Computed values

r2SCAN+rVV10 gives monoclinic rubidium uranium plutonium selenide Rb2UPu2Se6 (C2/m) a uranium site moment of 2.03 μB and a plutonium site moment of 4.82 μB.
r2SCAN gives cubic uranium osmium germanide U4Os7Ge6 (Im-3m) a uranium site moment of 1.82 μB.
r2SCAN+rVV10 gives tetragonal lanthanum scandium antimonide LaScSb (I4/mmm) a lanthanum site moment of 0.33 μB, a scandium site moment of 0.66 μB and an antimony site moment of -0.05 μB.
r2SCAN+rVV10 gives monoclinic potassium actinium neptunium sulfide K3AcNp2S6 (C2/m) a neptunium site moment of 3.66 μB.
r2SCAN+U predicts that trigonal thallium copper nickel fluoride Tl3Cu2NiF9 (P-3m1) has a copper site moment of 0.75 μB and a nickel site moment of -1.73 μB.
r2SCAN predicts that triclinic iron germanide Fe13Ge2 (P-1) has a germanium site moment of -0.10 μB.
r2SCAN predicts that orthorhombic thallium palladium plutonium sulfide TlPdPu2S4 (Cmcm) has a palladium site moment of -0.32 μB and a plutonium site moment of 4.59 μB.
r2SCAN+U predicts that rhombohedral CaCu3Mn3RuO12 (R-3) has a copper site moment of -0.53 μB, a manganese site moment of 2.93 μB and a ruthenium site moment of 1.24 μB.